Simulation summary

Compound & Symmetry & System & Method & Remark & Defect formation energy [eV] \\
\hline
Ag$_{3}$VSe$_{4}$ & P-43m, No. 215 & neutral native Se interstitial, 32-atom cell, from the pure elements & DFT (LDA) & doubtful: it includes the strain energy of another functional's geometry & 1.25 \\
Ti3Mo2Ni & P4/mmm & neutral Mo vacancy, 24-atom cell, from the pure elements & DFT-PBEsol & - & 1.96 \\
MnS2 & Pm & neutral Cu interstitial, 24-atom cell, Mn-rich & MACE-MPA-0 (machine-learned potential) & doubtful: it includes the strain energy of another functional's geometry & -0.24 \\
WMo$_{3}$Se$_{2}$Te$_{6}$ & Cm, No. 8 & neutral Mo on the Te site (site 5 of 6), 24-atom cell, from the pure elements & DFT (LDA) & doubtful: it includes the strain energy of another functional's geometry & 4.20 \\